* Si(001)-(2×1):H surface (termination intact outside the sites involved), band of the Ge-H stretch of GeH bonded to Ge and two Si (one mode per cell) at the reacting site before the step Br* + H* → HBr(g) (at the two atoms of one dimer (Ge-Br and Ge-H)), supercell cross-section 2.4 nm²: PBEsol (remark: not checked against measurements; rough, from few k-points) infrared intensity (per cell, summed over both in-plane directions) 28 km/mol
* monoclinic ZrO2 in P21/c, Ge on Zr's site next to a vacancy of O, charge -1, spin 1/2, on the O site with 3 Zr at a mean 2.09 Å, about C1 symmetry, nucleus: O with 3 Zr at 2.08 to 2.16 Å, 2.97 Å from the atom with the most spin: r²SCAN on HSE06 geometries quadrupole coupling eQVzz/h of ¹⁷O 1.86 MHz, net spin on the atom (in its Voronoi cell) 0.017 electrons
* a-InZnO (In:Zn = 1:5), Zn atom (bonded to 4 O at 1.94 to 2.08 Å), defect-free quenched configuration #3: HSE06 on r²SCAN geometries (remark: such values missed their lab check; a learned potential made the glass) quadrupole coupling C_Q of ⁶⁷Zn 23.7 MHz
* amorphous In-Ga-Zn oxide (In:Ga:Zn = 2:1:3), O atom (bonded to 1 In and 4 Zn; 3.39 Å from the defect) at interstitial H (charge -1; as a hydroxyl; nearest metals Zn at 2.3 Å, Zn at 2.3 Å, Zn at 2.5 Å, Zn at 2.6 Å and Zn at 2.8 Å): LAK on r²SCAN geometries (remark: such values missed their lab check; a learned potential made the glass; metals trap two of the electrons, and in HSE06 such forms are almost never as stable as charge +1; includes a lasting rearrangement of the glass) quadrupole coupling C_Q of ¹⁷O 3.28 MHz
* gaseous Mg(NMe2)2, name: bis(dimethylamido)magnesium: CCSD(T)//ωB97X-D3(BJ) (remark: not checked against measurements) vertical ionization energy 7.55 eV, adiabatic ionization energy 7.29 eV, adiabatic electron affinity 0.49 eV, anion vertical detachment energy 1.08 eV
* substitutional Be on the Ta site in amorphous Ta50C25N25, site-averaged: r2SCAN (remark: not checked against measurements; a learned potential made the glass; only 2 sites gave a value; sites were chosen for an easy hop of the host's atom) barrier to hop into a neighbouring Ta vacancy 0.44 eV
* rutile (O2Ti), technetium dopant on a titanium site (TcTi), charge 0, spin 3/2, about D2h symmetry, nucleus: Ti with 6 O at 1.93 to 2.00 Å, 2.98 Å from the atom with the most spin, mean of 2 alike: PBEsol on HSE06 geometries (remark: hardly checked against measurements for such a metal) isotropic ⁴⁷Ti hyperfine coupling a -2.84 MHz, axial ⁴⁷Ti hyperfine coupling b (A∥ = a + 2b) -0.15 MHz
* ferroelectric LiO3Ta, iron dopant on a lithium site (FeLi), best-case growth conditions for incorporation, μ_Fe = 0 eV and μ_Li = -2.4 eV with the elemental standard states as zero: r²SCAN with HSE06 band edges (remark: not checked against measurements) formation energy with Fermi level at valence band top (charge +4) -9.39 eV, formation energy with Fermi level at valence band top (charge +3) -7.95 eV, formation energy with Fermi level at valence band top (charge +2) -6.66 eV, formation energy with Fermi level at valence band top (charge +1) -3.35 eV, formation energy with Fermi level at valence band top (charge 0) 1.26 eV, formation energy with Fermi level at valence band top (charge -1) 6.31 eV